w-AlN, complex of a lithium-on-aluminum substitution and a gallium-on-aluminum substitution, charge +1, spin 3/2, about Cs symmetry, nucleus: Ga with 4 N at 1.92 to 1.96 Å, part of the defect, 3.8 Å from the atom with the most spin by PBEsol on HSE06 geometries (remark: the isotropic part lacks core polarization) => isotropic ⁶⁹Ga hyperfine coupling a -25.5 MHz, axial ⁶⁹Ga hyperfine coupling b (A∥ = a + 2b) 1.25 MHz
B4C (space group Cm), chlorine-on-carbon substitution, at the 2a Wyckoff position with 4 B nearest neighbours, average distance 1.56 Å by HSE06 hybrid DFT (remark: the host's gap may be too narrow) => transition level above valence band (+3/+2) 1.82 eV, transition level below conduction band (+3/+2) 1.99 eV
W in place of Ti at the coincidence-lattice heterointerface of C54 TiSi2(001) and Ta-terminated WC-type TaN(0001), area per solute 1.38 nm², commensurate at 7:19 surface cells, twist angle of 4.2°, in-plane strains of -1.2% and -1.8% in TaN, lattice axes labelled a < b < c by DFT (PBEsol) (remark: the same calculation in r2SCAN missed its lab check; an idealized interface, with no sites tried inside the TaN; the conductor would break within itself first) => Rice-Wang change in the work of separation per solute atom (negative if embrittling) (solute on the TaN fracture surface) 3.71 eV
intact Al–O bond near the interface of amorphous Al2O3 on a SnO(001) substrate, 0.4 Å into the amorphous Al2O3 from interface 1, total charge 0, reaction: Al-O + H2 → Al-H + H-O by RPBE (remark: one path at one site in one model; an end point may not be fully relaxed; may include a change elsewhere in the stack; the products have a lower arrangement; no saddle lies above both ends; not checked against measurements) => reverse barrier 0.00 eV
Y interstitial in a-La2O3, charge state +3, EF at midgap, averaged over the lowest-energy site of each cell by HSE06 on r2SCAN geometries (remark: not checked against measurements; a learned potential made the glass; the glass settled further in some cells) => solution energy (against a free Y atom) -11.32 eV
alpha-Al2O3 (space group R-3c), complex of a germanium-on-aluminum substitution and a chlorine-on-oxygen substitution, lowest-energy configuration for each charge state by DD-r2SCAN (remark: the supercell may bias an open shell's anisotropy; not checked against measurements) => lowest principal value of the elastic dipole (positive if it expands the crystal) (charge -1, Fermi level at the valence band top) 28.2 eV, middle principal value of the elastic dipole (positive if it expands the crystal) (charge -1, Fermi level at the valence band top) 47.2 eV, highest principal value of the elastic dipole (positive if it expands the crystal) (charge -1, Fermi level at the valence band top) 55.5 eV
the reaction Mo(PhMe)2* → Mo(cyclo[C(CH2)CHCHCHCHCH])(PhMe)* + H* on Mo(110) precovered with 9.1 H per nm², 1.75 nm² cell by RPBE//rev-vdW-DF2 (remark: any barrier to entering the layer is left out) => energy of the transition state relative to the gas-phase reactant 0.77 eV
Ta(NMe2)5 adsorbed on bare NiSi(010), in the setting Pnma, whose b is the shortest axis, molecularly adsorbed at 0.44 per nm² by rev-vdW-DF2 (remark: the thin slab distorts; the surface is metastable, as it has a lower form; at best metastable, as a reacted form is lower in r2SCAN+rVV10) => shortest bond from adsorbate N to surface Si 2.02 Å
hexagonal GaN, complex of a manganese-on-gallium substitution and a cadmium-on-gallium substitution, lowest-energy configuration for each charge state by r2SCAN meta-GGA (remark: not checked against measurements) => relaxation volume (charge 0) 7.5 Å³, slope of the formation energy with tensile biaxial strain in the (001) plane (charge 0) -179 meV/%, slope of the formation energy with tensile strain under uniaxial stress along [100] (charge 0, minimum over orientations) -97 meV/%, slope of the formation energy with tensile strain under uniaxial stress along [100] (charge 0, maximum over orientations) -42 meV/%
OsSi (space group Pm-3m), free-standing 2.97 nm thick (111) film, 35 atomic layers, both faces Si-terminated, 300 K, current along [1-21] by RPBE on rescaled r2SCAN geometries (remark: not checked against measurements) => ballistic conductance per width (Fermi level shifted by -0.2 eV) 18.9 G₀/nm, ballistic conductance per width (Fermi level shifted by -0.1 eV) 16.8 G₀/nm, ballistic conductance per width (Fermi level shifted by +0.1 eV) 14.6 G₀/nm, ballistic conductance per width (Fermi level shifted by +0.2 eV) 13.3 G₀/nm
monoclinic HfO2 (-111) surface after fluorination (18.3 × 10¹⁴ F atoms/cm²), surface Hf atom (bonded to 4 F and 4 O, and to N of the adsorbate; 2.5 Å below the adsorbate-free surface's top heavy atom) beside intact adsorbed benzotriazole, areal coverage of 0.76 per square nanometer by PBEsol ΔSCF on r2SCAN+rVV10 geometries (remark: its lab check passed, but had no case like this; the surface is metastable, as it has a lower form; a bond of the surface opens; less sure for a transition metal in a compound) => core-level Hf 4f7/2 binding-energy shift (relative to the substrate's own line) 1.00 eV
Ti(N(CH3)2)2Cl2 adsorbed on Al-terminated γ-TiAl(110) precovered with 5.8 C2H5 per nm², 1.37 nm² cell by optB88-vdW//rev-vdW-DF2 (remark: the same calculation in rev-vdW-DF2 missed its lab check on clean surfaces; the surface itself rearranges; may include a further rebuilding of the surface) => adsorption energy (negative if bound) -0.81 eV